The etch step (*Si)2CCl2 + HCl(g) → (*Si)CHCl2 + *SiCl (HCl breaking the C-Si back bond; once the site has reacted with 1 Cl2; C in place of the reacting Si atom) on Cl/Si(100)-(2×1) with Cl-Si-Si-Cl dimers (1.18 nm² surface cell) was studied in HSE06-D3(BJ)//r2SCAN+rVV10 with a CCSD(T) cluster correction (remark: r2SCAN+rVV10 missed its lab check on barriers; a lower path may exist; includes the strain of a crowded layer), where its E_act (adsorbed reactants → TS) equals 2.53 eV, its E_TS (relative to separated reactants) equals 2.38 eV, its reverse barrier equals 2.96 eV and its overall energy barrier (largest rise from any state to a later one) equals 2.53 eV.
The reaction PH2(tBu) → C4H10P* + H* (by P-H scission, with the H going to the surface's O, opening one of the surface's Si-O bonds; PH2(tBu) = (tert-butyl)phosphine) on a-SiO2 slab with 4.1 surface OH per nm² (1.45 nm² supercell) was studied in r2SCAN+rVV10 (remark: this method missed its lab check on barriers; a lower path may exist; one patch of a glass that a learned potential made; the slab has a lower form), where its surface reaction barrier starting from the adsorbed state equals 2.49 eV and its apparent activation energy relative to the separated reactants equals 1.64 eV.